First-principles data

Task: estimate the PET-OMat-S (machine-learned potential) result for Al6Se3S2 (space group R-3m) (remark: without LO-TO splitting).
Answer: top zone-centre optical mode 392 cm^-1